According to r2SCAN+rVV10, Y₃AsTe₂ (space group C2/m, no. 12) has a centre of gravity of the occupied Te 5s states with respect to the Fermi energy of -12.67 eV, a number of electrons in occupied 5p states per Te atom of 4.6 and a centre of gravity of the occupied Te 5p states with respect to the Fermi energy of -4.32 eV.

At the r2SCAN meta-GGA level, RhGa₂ (space group Cmcm, no. 63) shows a mean Bader charge on rhodium atoms of -0.85 e and a mean Bader charge on gallium atoms of 0.42 e.

According to r2SCAN meta-GGA, CsIrPbH6 (space group P3m1) has a heat of formation of -0.21 eV atom⁻¹.

According to r2SCAN meta-GGA, Y₄PtSn₈ (space group Pmm2, no. 25) has a number of electrons in occupied 4d states per Y atom of 2.2, a centre of gravity of the occupied Y 4d states with respect to the Fermi energy of -2.19 eV, a number of electrons in occupied 5d states per Pt atom of 9.1, a centre of gravity of the occupied Pt 5d states with respect to the Fermi energy of -3.82 eV, a number of electrons in occupied 5s states per Sn atom of 1.4 and a centre of gravity of the occupied Sn 5s states with respect to the Fermi energy of -7.41 eV.